{"compound": "rhombohedral GaInTe₂", "space_group": "R3m, rhombohedral", "method": "PBE+D3(BJ)", "formation energy from the elements [eV/atom]": -0.28}
{"compound": "trigonal LiSrAlF₆ (lithium strontium hexafluoroaluminate)", "space_group": "P312, trigonal", "method": "GGA-PBEsol", "formation energy from the elements [eV/atom]": -3.61}
{"compound": "rhombohedral GeS₂Sc₂Te₂", "space_group": "R3m, rhombohedral", "system": "fixed GeAs₂S₂Te₂ cell", "method": "r²SCAN", "calculated energy band gap [eV]": 0.00}
{"compound": "trigonal BaF₆GaLi", "space_group": "P3̄1c, trigonal", "system": "-0.5% axial strain in the [0001] direction", "method": "GGA-PBE", "lattice constant a [Å]": 5.335, "cell length c [Å]": 11.12, "calculated density [g/cm^3]": 3.972, "mean NN distance [Å]": 2.026, "shortest bond length from Ga to its first coordination sphere [Å]": 1.932, "distance from gallium to the furthest atom in its first coordination sphere [Å]": 1.932}
{"compound": "BrCsI₂Pb perovskite", "space_group": "P4/mmm, tetragonal", "method": "GGA-PBEsol", "calculated energy band gap [eV]": 1.20}
{"compound": "hexagonal Al₂SSe", "space_group": "P6̄m2, hexagonal", "method": "PBE+D4", "remark": "without LO-TO splitting", "ω_max(Γ) [1/cm]": 488}
{"compound": "orthorhombic As₂NiV", "space_group": "Pmn2₁, orthorhombic", "system": "-1.6% axial strain in the [100] direction", "method": "GGA-PBEsol", "distance from nickel to the furthest atom in its first coordination sphere [Å]": 2.917, "strain averaged over the two transverse directions [%]": 0.500}
{"compound": "monoclinic Al₅As₂PSb₂", "space_group": "Cm, monoclinic", "method": "MACE-MPA-0 (machine-learned potential)", "volume [Å3/atom]": 25.0}
{"compound": "tetragonal MnS (manganous sulfide)", "space_group": "I4̄m2, tetragonal", "system": "-2% biaxial strain parallel to (001)", "method": "HSE", "highest spin magnetic moment among all atomic sites [μ_B]": 4.362, "measured": "unstrained MnS (α, Fm-3m): ordered moment = 5 μB (for Mn, low temperature, neutron diffraction)"}
{"compound": "tetragonal AuGaMn₂", "space_group": "P4/mmm, tetragonal", "method": "r²SCAN", "density of states N(E) averaged over approximately EF ± 0.4 eV [states/eV per atom]": 0.385, "highest spin magnetic moment among all atomic sites [μ_B]": 3.936}
{"compound": "TiSe₂ (titanium(IV) selenide)", "system": "two-dimensional crystal, fixed TaSe₂ cell", "method": "r²SCAN", "calculated energy band gap [eV]": 0.00}
{"compound": "tetragonal Ge₂PbSi", "space_group": "P4̄m2, tetragonal", "system": "P222-ordered", "method": "r²SCAN", "remark": "doubtful: it includes the strain energy of another functional's geometry", "configurational energy (P4̄m2 ordering taken as zero) [meV/atom]": 0.003}
{"compound": "orthorhombic O₄TaW", "space_group": "Cmmm, orthorhombic", "system": "under an applied pressure of 5 GPa", "method": "r²SCAN", "calculated energy band gap [eV]": 0.00}
{"compound": "ZrHf2O6", "space_group": "C222", "method": "GGA-PBE", "formation energy from the elements [eV/atom]": -3.28}
{"compound": "monoclinic AuBr₄Ga", "space_group": "C2/m, monoclinic", "system": "fixed AuInBr₄ cell", "method": "DFT-LDA", "remark": "doubtful: the gap is so narrow that the bands may be inverted", "directional harmonic mean hole mass ⟨1/mh*⟩⁻¹ [mₑ]": 1.822}
{"compound": "hexagonal Al₂Ca", "space_group": "P6/mmm, hexagonal", "system": "initial space group P6/mmm", "method": "PET-MAD-S 1.6 (machine-learned potential)", "formation energy from the elements [eV/atom]": -0.28, "measured": "Al2Ca (Fd-3m): formation enthalpy = -100 kJ/mol"}
{"compound": "hexagonal NiPdSi", "space_group": "P6̄2m, hexagonal", "method": "GGA-PBEsol", "volume [Å3/atom]": 12.3}
{"compound": "HfTiO4", "space_group": "P-3m1", "method": "optB88-vdW", "calculated lowest direct bandgap [eV]": 2.434}
{"compound": "orthorhombic CdHgSe₃Zn", "space_group": "Imm2, orthorhombic", "method": "Stillinger-Weber (force field)", "remark": "without LO-TO splitting", "ω_max(Γ) [1/cm]": 307}
{"compound": "rhombohedral GeN₄Si₂", "space_group": "R3m, rhombohedral", "system": "+3.6% biaxial strain parallel to (112̄0)", "method": "DFT-LDA", "volume [Å3/atom]": 9.2}
{"compound": "tetragonal KLaO₆Zr₂", "space_group": "P4/mmm, tetragonal", "method": "SevenNet-l3i5 (machine-learned potential)", "remark": "without LO-TO splitting", "ω_max(Γ) [1/cm]": 734}
{"compound": "monoclinic HfO₄W", "space_group": "P2₁/c, monoclinic", "method": "GGA-PBEsol", "remark": "doubtful: the average over energy may be far from the value at the Fermi level itself, and can even change the other way", "density of states N(E) averaged over approximately EF ± 0.4 eV [states/eV per atom]": 0.563}
{"compound": "ZrNb3Al2C2", "space_group": "P3m1", "method": "r²SCAN", "density of states N(E) averaged over approximately EF ± 0.2 eV [states/eV per atom]": 0.372}
{"compound": "c-boron monoarsenide", "system": "+1% biaxial strain parallel to (001), zero out-of-plane strain", "method": "GGA-PBE", "total energy per atom referenced to zero strain [meV/atom]": 2.770, "mean biaxial stress (tension positive) [GPa]": 3.165}
{"compound": "In2GaPSb2", "space_group": "I-4m2", "system": "-1% uniaxial strain along [001]", "method": "GGA-PBEsol", "remark": "without LO-TO splitting", "ω_max(Γ) [1/cm]": 284}
{"compound": "In2GaAl3P6", "space_group": "Cm", "method": "GGA-PBE", "directional harmonic mean hole mass ⟨1/mh*⟩⁻¹ [mₑ]": 0.326}
{"compound": "cubic Li₃NbS₄", "space_group": "P4̄3m, cubic", "method": "PET-MAD-S 1.6 (machine-learned potential)", "formation energy from the elements [eV/atom]": -1.32}
{"compound": "BaSnS2", "space_group": "P21/c", "system": "+2% uniaxial strain along [010]", "method": "r²SCAN", "remark": "without LO-TO splitting", "ω_max(Γ) [1/cm]": 288}
{"compound": "orthorhombic HfO₈SiZr₂", "space_group": "Pmmm, orthorhombic", "method": "r²SCAN", "volume [Å3/atom]": 11.6}
{"compound": "C₂NbSb", "system": "two-dimensional crystal, ΔL/L0 = +2.4% along the in-plane direction orthogonal to a shortest lattice vector, other dimensions clamped", "method": "GGA-PBEsol", "directional harmonic mean hole mass ⟨1/mh*⟩⁻¹ [mₑ]": 0.692, "total energy per atom referenced to zero strain [meV/atom]": 6.579, "uniaxial stress (tension positive) [N/m]": 3.586}
{"compound": "PtCu3", "space_group": "Pm-3m", "method": "EAM (force field)", "modulus of rigidity (Hill average) [GPa]": 51.71, "Hill-averaged Young's modulus [GPa]": 140.3, "elastic stiffness coefficient c11 [GPa]": 196.4, "elastic stiffness coefficient c12 [GPa]": 146.4, "elastic stiffness coefficient c44 [GPa]": 83.80, "Poisson's ratio (Hill)": 0.357}
{"compound": "RbNaPb2Br6", "space_group": "P4/mmm", "method": "SevenNet-l3i5 (machine-learned potential)", "formation energy from the elements [eV/atom]": -1.21}